Simulation summary

Ba2LuO3Br [P4/nmm, no. 129]
functional: r²SCAN
crystal density: 6.61 g/cc
ΔE vs. competing phases: -22 meV atom⁻¹
cohesive energy: 5.79 eV atom⁻¹